Calculated properties

Task: estimate the r2SCAN meta-GGA result for Ge6Mn6U (space group P6/mmm).
Answer: mean energy of a set of vacancies 1.43 eV

Q: What does r2SCAN meta-GGA give for Zr2InN (space group P63/mmc)?
A: The mean energy of a set of vacancies is 2.02 eV.